DFT results

1. SrAu3Al2 [P6/mmm]: SevenNet-0 (machine-learned potential) stiffness matrix element C44 20.28 GPa, Poisson's ratio (Hill) 0.406, polycrystalline longitudinal sound velocity 3.405 km/s, polycrystalline shear wave velocity 1.356 km/s, elastic-constant Debye temperature T_D 165.1 K
2. Cr2CoGe [F-43m]: DFT-LDA (remark: doubtful) magnetic moment per atom 0.26 μB/atom